DFT results

Within DFT-PBE, a sheet of BN (+2.25% biaxial strain in its plane) (remark: without LO-TO splitting) is found to have a highest zone-center phonon frequency of 1224 cm⁻¹.